Compound; Symmetry; Case; Theory; Remark; a_iso(²⁷Al) [MHz]; ²⁷Al dipolar hyperfine coupling b (A_∥ = a_iso + 2b) [MHz]
alpha-aluminum oxide; R-3c; Ca_Al–Zn_Al, charge -1, spin 1/2, about C1 symmetry, nucleus: Al with 6 O at 1.85 to 1.98 Å, 1.85 Å from the atom with the most spin; DD-PBE0 on HSE06 geometries; the isotropic part lacks core polarization; -14.6; 0.76
AlN (aluminum nitride); -; Y_Al–Zr_Al, charge 0, spin 1/2, about Cs symmetry, nucleus: Al with 4 N at 1.84 to 1.90 Å, 5.59 Å from the atom with the most spin, mean of 2 alike; PBEsol on HSE06 geometries; "rough, as it's sensitive to the k-mesh; the isotropic part lacks core polarization"; 6.12; 0.27